Computed values

harmonic transition-state theory on rev-vdW-DF2 gives the reaction SiH3Cl* → SiH2Cl* + H* on Si-terminated TaSi2(10-12) precovered with 7.9 Br per nm² (1.53 nm² cell) (remark: this method missed its lab check on clean surfaces' barriers; the surface itself rearranges; the layer rearranges into a higher form than its reference, and a lower one may exist; an adsorbed state may be short-lived; the layer has a lower arrangement that the search missed; may include a further rebuilding of the surface) a 300 °C reverse rate constant per site at unit coverages, log10(k/s⁻¹) of 5.1.
DFT-r2SCAN predicts that an O atom (bonded to 2 In and 2 Ga; 3.51 Å from the defect) at an O vacancy (charge +2; the missing O was bonded to 4 In; nearest metals In at 2.2 Å, In at 2.4 Å, In at 2.6 Å, In at 2.7 Å and In at 3.5 Å) in amorphous In-Ga oxide (In:Ga = 2:1) (remark: such values missed their lab check; a learned potential made the glass) has a C_Q (e²qQ/h) of ¹⁷O of 3.30 MHz and a quadrupole asymmetry parameter η of 0.81.
DD-r2SCAN predicts that Al on Si's site next to B on C's site in 4H-SiC (space group P63mc) (in its lowest form at each charge) (remark: not checked against measurements) has a trap level Et − Ev (0/−) of 1.04 eV, a pressure coefficient of the (0/-1) transition level relative to the valence band maximum of 1 meV/GPa and a pressure coefficient of EC − ε(0/-1) of 2 meV/GPa.
LAK on r2SCAN geometries predicts that an O atom (bonded to 2 In, 1 Ga and 1 Zn; 3.16 Å from the defect) at interstitial H (charge -1; as a hydroxyl; nearest metals In at 2.4 Å, Ga at 2.5 Å, In at 2.5 Å, In at 2.6 Å and Zn at 2.7 Å) in a-InGaZnO (In:Ga:Zn = 4:1:1) (remark: such values missed their lab check; a learned potential made the glass; it may ionize in a larger cell; metals trap two of the electrons, and in HSE06 such forms are almost never as stable as charge +1; includes a lasting rearrangement of the glass) has a C_Q (e²qQ/h) of ¹⁷O of 1.52 MHz.
rev-vdW-DF2 predicts that an ordered monolayer of the thiol C4H10S (R-SH → RS* + ½ H2, R = butyl) on bare TiC(100) surface (5.36 molecules/nm², 1 per cell) (remark: this kind of calculation missed its lab check) has a film thickness from the topmost atom of the uncoated substrate to the topmost atom of the monolayer, ignoring hydrogen of 6.5 Å.
DFT-r2SCAN predicts that Co replacing Ti in anatase titania (space group I41/amd) (total magnetization (μB): 2 for q = +1, 1 for q = 0) (remark: the same atoms are lower as another defect; the host also self-traps holes; such barriers missed their lab check, and real ones can be far lower) has a classical thermal barrier for hole capture from the 1D configuration-coordinate model, starting charge state 0 of 0.01 eV and a Marcus-theory energy barrier to hole capture, initial charge 0 of 0.02 eV.
DFT-PBEsol gives the band of the O-H stretch of weakly hydrogen-bonded OH bonded to three La (one mode per cell) at the reacting site after the step O-H* + O-HfCl3* → (O)2HfCl2* + HCl (earlier: HfCl4 binds at O-H and loses Cl as HCl) on hydroxylated hexagonal La2O3(0001) surface with 10.0 OH/nm² (computational cell 1.2 nm² in area) (remark: not checked against measurements; one of several forms of this termination; the product may have lower forms; rough, from few k-points) an IR band intensity per simulation cell (sum over both field directions parallel to the surface) of 100 km/mol.
HSE06 on r2SCAN geometries gives indium(III) nitride (space group P63mc) (wurtzite-type, stretched along [0001] with transverse and shear stresses relaxed to zero) (remark: on a coarse k-mesh that may miss the band edges) a bandgap at the r2SCAN peak stress of 0.00 eV.
RPBE//r2SCAN+rVV10 predicts that a neutral N atom on Si's site in clean Si(001)-(2×1) capped with a single atomic layer of As (slab model with a 2.36 nm² lateral cell) (remark: r2SCAN+rVV10 missed its lab check; includes a rearrangement of the surface) has a second-layer (first subsurface layer) segregation energy, referenced to the ninth layer, negative if favourable of 0.06 eV, a third-layer segregation energy under a dimer row, referenced to the ninth layer, negative if favourable of -0.62 eV, a segregation energy from layer 9 to layer 4 (between dimer rows), negative if favorable of 0.19 eV, an energy change on moving the atom from the ninth to the fourth layer, beneath a dimer row of -0.37 eV and a segregation energy from the ninth to the sixth atomic layer, negative if favourable of 0.03 eV.
one-shot HSE06 on r2SCAN+rVV10 orbitals and geometries predicts that a free-standing (111) film of 6 cation layers cut from monoclinic (P21/c) Hf0.5Zr0.5O2 (Hf and Zr in alternate planes, bare, doped with 2 N for O and 1 O vacancy per 49 Å² cell, dopants in the outermost cation layer) (remark: not checked against measurements) has a reaction energy for N doping by NH3 with H2O given off of 2.470 eV per N.
r2SCAN+rVV10//rev-vdW-DF2 predicts that the reaction Al(CH2CHCH2)(C2H5)* → Al(C2H5)* + CH2CHCH2* on Al-terminated Ni2Al3(10-11) (remark: this method puts whole depositions too far uphill) has a ΔE of reaction with adsorbates at infinite separation of -0.44 eV.
r2SCAN on HSE06 geometries gives Pt replacing Al in w-aluminum nitride (charge 0, spin 3/2, about C3v symmetry, nucleus: N with 4 Al at 1.89 to 1.91 Å, 3.11 Å from the atom with the most spin) a ¹⁴N NQCC of 0.06 MHz and a Voronoi atomic spin population ρ of 0.030 electrons.
DFT-HSE06 predicts that an Al vacancy near the interface of Al0.5Ga0.5N strained in-plane to the GaN(0001) lattice (depth 1.6 Å in Al0.5Ga0.5N from interface 1, GaN Ga-face (0001) contacting Al0.5Ga0.5N, bonded to 4 N) (remark: one site in one model; one charge is only metastable; the defect moves or rebonds away from this site; this method missed its lab check) has a vertical charge transition level above the GaN VBM (charge +4 → +3) of 0.71 eV, an E(q = +3, geometry of q = +4) − E(q = +3, relaxed geometry) of 0.73 eV and a mass-weighted structural difference between the equilibrium geometries in charge states +4 and +3 of 1.9 amu^½ Å.
HSE06 ΔSCF gives a Si atom (bonded to 4 N at 1.69 to 2.03 Å; 2.9 Å from the defect's centre; 5.2 Å into the amorphous Si3N4 from the other interface) at an N vacancy (charge +1; 5.8 Å into the amorphous Si3N4 from the interface) in a stack of SiO2 on the Si3N4 substrate (remark: atoms' shifts narrowly missed their lab check; one small model of the interface; atoms move off their sites; a lower structure may be missing; the frozen core made Si's shifts 12% too large in test molecules) a Si 2p binding energy shift relative to the average inside the defect-free amorphous Si3N4 of 1.21 eV.
DFT-HSE06 gives a substitutional N atom complexed with a substitutional O atom in diamond (carbon) (charge 0, spin 1/2, about Cs symmetry, nucleus: C with 3 C at 1.47 to 1.49 Å, with the most spin) an isotropic ¹³C hyperfine coupling constant of 176 MHz, a ¹³C anisotropic hyperfine parameter b (A∥ = a + 2b) of 77.3 MHz, a Voronoi atomic spin population ρ of 0.653 electrons, a s-projected spin magnetization within the atom's PAW sphere of 0.038 electrons and a p-orbital spin population in the atom's PAW sphere of 0.423 electrons.
r2SCAN+rVV10//rev-vdW-DF2 predicts that the reaction SiH3SiH2* → SiH3* + SiH2* on Ni-terminated δ-Ni2Si(100) (axes b < a < c) precovered with 13.4 Si per nm² (1.05 nm² cell) (remark: the same calculation in rev-vdW-DF2 missed its lab check on clean surfaces' barriers; the surface itself rearranges; the clean surface was searched harder than the layer; the clean surface's value is doubtful) has a transition-state energy relative to that on the clean surface, both referenced to the gas phase of 2.98 eV.